Hf0.5Zr0.5O2 (polar orthorhombic Pca2₁) doped with Mg on 3.12% of the cation sublattice and charge-balanced by vacancies on 1.56% of O sites ((001) film at -1% biaxial strain, one quasi-random Zr16Hf15MgO63 cell, uniform polarization reversal through the tetragonal structure) was studied in DFT (r2SCAN) (remark: the same calculation in r2SCAN+rVV10 missed its lab check; real films switch at far lower fields), where its E_c (intrinsic, max. path slope, forward) equals 11.3 MV/cm and its intrinsic coercive field from the maximum slope of the switching path, backward equals 10.7 MV/cm. One triplet O2 molecule in densified glassy SiO2 (at one cell's lowest site, centred 2.79 Å from the nearest atom of the undisturbed glass, closest contact O to O 2.75 Å) was studied in PBE0-D3(BJ) on r²SCAN+rVV10 geometries (remark: not checked against measurements; the glass is a bond-switching model; the search can miss sites where the gas takes an electron or reacts), where its solution energy E_sol (gas-phase reference, negative = bound) equals -0.10 eV. Within r²SCAN+rVV10//rev-vdW-DF2, the reaction SiF* + H* → HF* + Si* on Si-terminated tetragonal WSi2(112) (remark: not checked against measurements; the surface itself rearranges) is found to have a surface reaction energy ΔE, each adsorbate in its own cell of 1.72 eV. Within ωB97X-D3(BJ), gaseous SiEtCl3⁻ (doublet, anion of: trichloro(ethyl)silane) is found to have a zero-point energy of 1.908 eV. Within r²SCAN + a Boltzmann size-effect model, ScNi2Si2 (I4/mmm, #139) ((001) top surface, current along [100], single crystal with fully diffuse surfaces) (remark: not checked against measurements; its bulk resistivity comes from a calculation that missed its lab check) is found to have a 295 K resistivity of a square nanowire, 5 nm × 5 nm cross-section of 47.6 μΩ cm, a 295 K resistivity of a square nanowire, 10 nm × 10 nm cross-section of 33.7 μΩ cm and a 295 K resistivity of a square nanowire, 20 nm × 20 nm cross-section of 26.9 μΩ cm. An O atom (bonded to 3 In and 1 Zn; 3.74 Å from the defect) at an O vacancy holding two H (charge +2; as one H on metal and a hydroxyl; the missing O was bonded to 3 In and 1 Zn; nearest metals Zn at 2.1 Å, In at 2.1 Å, In at 2.2 Å, In at 2.7 Å and Zn at 2.8 Å) in amorphous In-Zn oxide (In:Zn = 1:3) was studied in DFT (r2SCAN) (remark: not checked against measurements; a learned potential made the glass; without the cell's charged background, about 0.2 eV higher per unit of positive charge; with the core hole its sign may differ), where its initial-state O 1s core-level shift (CLS) from the mean O binding energy in the defect-free film equals -0.21 eV and its initial-state O 1s core-level shift (CLS) from the same atom's binding energy in the pristine structure equals -0.12 eV. gaseous Mo(cod) (name: (1,5-cyclooctadiene)molybdenum) was studied in ωB97M-V//ωB97X-D3(BJ) (remark: not checked against measurements; a ground state's spin is unsure), where its adiabatic ionisation potential (AIP) equals 6.06 eV. Within r²SCAN-D4/SMD//B3LYP-D4 with 12 explicit outer waters, [GeF(OH)3(H2O)](aq) + HF ⇌ [GeF2(OH)2(H2O)2](aq) (remark: not checked against measurements, and ωB97M-V/SMD's mean absolute error on binding constants is 1.8 log units) is found to have a log K at 25 °C of 0.6. gallium-doped Al0.83Sc0.17N, hexagonal BN-like polymorph with planarity enforced, 16.7% cation-site doping (stress-free, one quasi-random Al32Sc8Ga8N48 cell) was studied in DFT (PBEsol) (remark: not checked against measurements), where its energy relative to the wurtzite phase equals 167.9 meV per formula unit. Within r²SCAN-D4/SMD//B3LYP-D4, the rupture of the Ge–H bond of the Ge model cluster GeH(GeH3)2–H by HF(aq) (6 further explicit waters, etchant at 1 mol/L, direct path with no adduct) (remark: this method missed its lab check; the change with temperature is unreliable; ωB97M-V's barriers for Ge and SiGe are far above those from measured etch rates) is found to have a base-10 logarithm of the per-bond Eyring rate in s⁻¹ at 80 °C and an etchant concentration of 1 mol L⁻¹ of -6.8. Slip by 1/3[1-100] on (0001) in GaN (P63mc) (in the glide set, under 3% tensile strain along the plane's normal, counting the work against that constant stress) was studied in DFT (r2SCAN) (remark: not checked against measurements), where its unstable stacking energy, atoms relaxed only perpendicular to the fault plane equals 1729 mJ/m², its fractional slip displacement at the energy maximum, relaxed only along the plane normal equals 0.5, its ideal shear strength (atoms relaxed only normal to the slip plane) equals 30.23 GPa and its generalized stacking fault energy (GSFE) at the end of the slip path, relaxed only normal to the fault plane equals 44.5 mJ/m². a two-atom system of uncharged Ni and Os in free space (lowest electronic state found) was studied in scalar-relativistic r²SCAN, where its E(next) − E(lowest) for the electron configurations found at R = 2 Å equals 0.12 eV. An O atom (bonded to 2 Ga and 1 Zn; 3.88 Å from the defect) at interstitial H (charge -1; as H on metal; nearest metals Ga at 1.5 Å, Zn at 2.7 Å, Ga at 2.8 Å, Ga at 3.0 Å and In at 3.0 Å) in amorphous InGaZnO4 of low density (5.24 g/cm³) was studied in HSE06 on r²SCAN geometries (remark: such values missed their lab check; a learned potential made the glass; usually not the lowest form at this charge), where its ¹⁷O quadrupole coupling constant (C_Q) equals 5.02 MHz. zinc blende Al0.75Sc0.25N with Hf on 18.8% of the cation sites and compensating vacancies on 6.25% of the cation sites (stress-free, one quasi-random Al24Sc12Hf9N48 cell) was studied in HSE06 on r²SCAN+rVV10 geometries (remark: not checked against measurements), where its VBM position with the wurtzite VBM as zero, anion-aligned equals 0.03 eV and its LUMO level relative to the wurtzite phase's LUMO, aligned at the anions equals -0.49 eV. Within PBE0-D4//rev-vdW-DF2, gaseous Rh4F20 in the saturated vapor over solid Rh4F20 (molecular crystal, space group P21/c, 2 formula units per primitive cell) (remark: the same calculation in rev-vdW-DF2 missed its lab check on differences between like compounds; melting and decomposition are ignored; the crystal's vibrations may need more k-points; a free molecule has an imaginary mode; a free molecule's electronic state is unsure) is found to have a mol. frac. at temp. where VP is 1 Torr of 1. Within PBEsol on HSE06 geometries, interstitial H in HfSiO4 (I41/amd) (charge 0, spin 1/2, about C2 symmetry, nucleus: Hf with 8 O at 2.11 to 2.26 Å, 4.14 Å from the atom with the most spin, mean of 2 alike) (remark: this charge is never the stable one) is found to have a Voronoi atomic spin population ρ of 0.009 electrons.